Calculated properties

r2SCAN with independent particles and HSE06's gap, at 589 nm gives orthorhombic scandium molybdate a Δn at 589 nm (for hν < direct E_g) of 0.011 and a refractive index at 589 nm (for photon energies below the direct gap) of 1.90.